First-principles data

crystal & case & theory & remark & d(N–N) [Å] & highest harmonic LVM wavenumber of the defect in a rigid host [cm⁻¹] & mean q_Bader of that N [e] \\
\hline
N₂ as a molecular interstitial in an amorphous InGaZnO₄ model obtained by cooling at 270 K ps⁻¹ & charge 0, as an N2 molecule, with N bonded to In at 2.49 Å, and N bonded to no metal & r²SCAN & a learned potential made the glass & 1.095 & 2369 & -0.06 \\
(N₂)_i in amorphous In–Ga–Zn–O (In:Ga:Zn = 2:1:3) & charge 0, as an N2 molecule, with N bonded to In at 2.60 Å, and N bonded to Zn at 2.42 Å & r²SCAN & a learned potential made the glass & 1.099 & 2311 & -0.08 \\